FeNi2ZnC (P4/mmm) by r2SCAN -> R at λ = 450 nm 45 %, R at λ = 550 nm 47 %, R at λ = 633 nm 52 %, R at λ = 650 nm 53 %
Ba3Sr7Ca2 (Cmmm) by r2SCAN -> net spin moment 0.11 Bohr magnetons per atom
Sr3YFeO6 (R-3c) by r²SCAN+U -> average Bader charge of Sr 1.58 e, average Bader charge of Y 2.11 e, average Bader charge of Fe 1.80 e, average Bader charge of O -1.44 e
La2RuRh3Si4 (P-4m2) by r2SCAN (remark: metallic, and in good metals electrons carry most of the heat) -> bulk/shear modulus ratio 1.52, longitudinal wave speed c_L 5.78 km s⁻¹, shear wave velocity 3.42 km s⁻¹, average elastic wave velocity v_m 3.79 km s⁻¹, θ_Debye 433 K, theoretical minimum κ_L 1.0 W/m·K
Rb5TcO4F2 (Amm2) by r2SCAN -> net spin moment 0.00 Bohr magnetons per atom
Au6GaAl3 (P21/m) by r2SCAN -> intraband plasma frequency 4.50 eV, Fermi velocity v_F (rms) 7.45 ×10⁵ m/s, ρ·λ 19.4 ×10⁻¹⁶ Ω m², lowest Drude plasma frequency 4.11 eV, maximum plasma frequency 4.89 eV, ρλ product along the best axis 16.9 ×10⁻¹⁶ Ω m²
Zr3NiIrAuZn3 (P-6) by r2SCAN -> 5d-projected electron count per Au site in the occupied bands 9.6, mean energy of the filled gold 5d states measured from the Fermi level -5.35 eV, 3d-projected electron count per Zn site in the occupied bands 9.9, mean energy of the filled zinc 3d states measured from the Fermi level -7.33 eV
IrS4 (P21/c) by r²SCAN+rVV10 -> R at λ = 450 nm 31 %, R at λ = 550 nm 31 %, R at λ = 633 nm 28 %, R at λ = 650 nm 27 %
ErPt4In (F-43m) by r2SCAN -> absorptive part of the interband relative permittivity at 3 eV 16, absorptive part of the interband relative permittivity at 5 eV 7.5
C12H4Cl4S4 (P21/c) by r²SCAN+rVV10 shifted to the HSE06 gap -> refractive index extrapolated to infinite wavelength 2.02, optical dielectric constant 4.10, real refractive index (589 nm) 2.11, Δn(λ → ∞) 0.416, Δn at 589 nm 0.489, reciprocal dispersive power 15
Zr6CuZn (Pm-3) by r2SCAN -> real relative permittivity (n² − k²) at 633 nm -11, ε_2 at 633 nm 24
Sr6Ca3Ir (Cmcm) by r2SCAN -> resistivity–mean free path product along the worst axis 39.2 ×10⁻¹⁶ Ω m²
CuScOS (R-3m) by r²SCAN shifted to the HSE06 gap -> index of refraction at 589 nm for light polarized perpendicular to the c-axis 2.82, refractive index at 589 nm for light polarized along c 3.00
Sc2MgRu (P4/mmm) by r2SCAN -> absorptive part of the interband relative permittivity at 3 eV 12, absorptive part of the interband relative permittivity at 5 eV 7.8
TiCoOsAl (F-43m) by HSE06 -> calculated VBM–CBM gap 1.03 eV
Ni3(SeO3)3·H2O (P-1) by r²SCAN+U -> net spin moment 0.00 Bohr magnetons per atom
Ba7Tl3O2 (Cmmm) by r2SCAN -> intraband plasma frequency 1.81 eV, Fermi velocity v_F (rms) 2.82 ×10⁵ m/s, ρ·λ 45.7 ×10⁻¹⁶ Ω m², lowest Drude plasma frequency 1.25 eV, maximum plasma frequency 2.05 eV, ρλ product along the best axis 36.0 ×10⁻¹⁶ Ω m²
α-MnMoO4-type CrVO4 (C2/m) by r²SCAN+U -> conduction-band effective mass 8.40 m_0
SrMn(SO4)2 (R-3) by r²SCAN+U -> bulk/shear modulus ratio 1.86, longitudinal wave speed c_L 5.38 km s⁻¹, shear wave velocity 3.01 km s⁻¹, average elastic wave velocity v_m 3.35 km s⁻¹, θ_Debye 434 K, theoretical minimum κ_L 1.2 W/m·K
Zn2WMoN4 (P-6m2) by r²SCAN shifted to the HSE06 gap -> index of refraction at 589 nm for light polarized perpendicular to the c-axis 4.09, refractive index at 589 nm for light polarized along c 3.19
Mn2FeIr (I-4m2) by r2SCAN -> Mn 3d partial density of states at the Fermi level per eV per Mn atom 0.25, Fe 3d partial density of states at the Fermi level per eV per Fe atom 0.53, Ir 5d partial density of states at the Fermi level per eV per Ir atom 0.22
LaMnSi (P4/nmm) by r2SCAN -> net spin moment 0.00 Bohr magnetons per atom; vs experiment: saturation moment per atom 0.08 μB (PbFCl type)
SrPdIn2Sn (I4mm) by r2SCAN -> mean interband ε″ (800–2500 nm) 15
GeO2N (Pm) by r²SCAN+rVV10 -> in-plane conduction-band effective mass 0.49 m_0, electron density-of-states effective mass 1.6 m_0, CB effective density of states at 300 K 5.2e+19 per cm³, spacing of the two lowest CBs 1.39 eV, valence-band hole effective mass 2.9 m_0, hole mass m_h along the layers 1.9 m_0